r2SCAN run on trigonal Co3Cu2Ni5 (space group P3m1), aluminum replacing nickel (Al_Ni) (site 5 of 5), 6.67% Al substitution finished: unit-cell edge length a = 2.476 Å, lattice constant c = 20.48 Å, ⟨d_NN⟩ (dopant site, 12-fold coordination) = 2.507 Å, relative variation of the volume per atom = 0.920 %
r2SCAN run on orthorhombic Ca2LaRh (space group Cmcm) finished: unit-cell edge length a = 3.957 Å, b-axis lattice constant = 13.08 Å, lattice constant c = 9.880 Å
r2SCAN run on monoclinic PtY2Zn5 (space group P2_1/m), gallium replacing zinc (Ga_Zn) (9-fold site), 1/20 substitution finished: unit-cell edge length a = 4.134 Å, b-axis lattice constant = 8.893 Å, lattice constant c = 8.277 Å, ⟨d_NN⟩ (dopant site, 9-fold coordination) = 2.779 Å, relative variation of the volume per atom = 0.104 %
r2SCAN run on trigonal NTa2 (space group P-31m), silver replacing tantalum (Ag_Ta), 1/18 substitution finished: unit-cell edge length a = 5.302 Å, lattice constant c = 4.932 Å, ⟨d_NN⟩ (dopant site, 3-fold coordination) = 2.402 Å, relative variation of the volume per atom = 0.729 %
PBEsol run on tetragonal Mo2NbPt (space group P4_2/mmc), tantalum replacing molybdenum (Ta_Mo), 1/16 substitution finished: unit-cell edge length a = 5.014 Å, lattice constant c = 5.038 Å, ⟨d_NN⟩ (dopant site, 14-fold coordination) = 2.934 Å, relative variation of the volume per atom = 0.511 %
r2SCAN run on tetragonal Co2HfSi2 (space group I4/mmm) finished: unit-cell edge length a = 3.699 Å, lattice constant c = 9.550 Å
r2SCAN run on rhombohedral BiI6NaTl2 (space group R3), lead replacing thallium (Pb_Tl) (site 1 of 2), 25% Pb substitution finished: unit-cell edge length a = 8.510 Å, lattice constant c = 21.19 Å, ⟨d_NN⟩ (dopant site, 6-fold coordination) = 3.274 Å, relative variation of the volume per atom = -0.045 %
r2SCAN run on monoclinic I3RuY3 (space group P2_1/m), scandium replacing yttrium (Sc_Y) (12-fold site), 1/12 substitution finished: unit-cell edge length a = 8.791 Å, b-axis lattice constant = 4.222 Å, lattice constant c = 12.30 Å, mean dopant–nearest-neighbour distance = 2.518 Å, relative variation of the volume per atom = -0.269 %